| crystal | space group | method | remark | result |
|---|---|---|---|---|
| orthorhombic Y-Zr-Sn-Bi compound Y3Zr2Sn2Bi | Cmcm, #63 | r2SCAN | - | shear modulus G 49 GPa; tensile modulus 123 GPa |
| rhombohedral Cs4Sn(SH)3(SeH)3 | R3c, #161 | HSE06 | - | net magnetization 0.00 Bohr magnetons per atom |
| monoclinic Cs12Ag6Bi5AuCl36 | C2/m, #12 | HSEsol | - | net magnetization 0.00 Bohr magnetons per atom |
| triclinic Zn2Be4SeS5 | P1, #1 | derived from a search for surface states (r2SCAN+rVV10) | may differ on a face or cut of like energy | surface-to-bulk band gap ratio (semilocal DFT) 96 % |
| tetragonal Ba2HfSe2S2 | I4/mmm, #139 | rev-vdW-DF2 | - | net magnetization 0.00 Bohr magnetons per atom |
| monoclinic LaThSiO4N | P21/c, #14 | r2SCAN | - | compression modulus 135 GPa |
| (20-21) hexagonal Y-Hf-Re-Os compound YHfRe3Os surface | P63mc, #186 | r2SCAN | - | surface energy per unit area 2.71 J/m² |
| Li2CrO4 | Fd-3m | HSE06 | - | calculated minimum vertical gap between the valence and conduction bands 3.63 eV |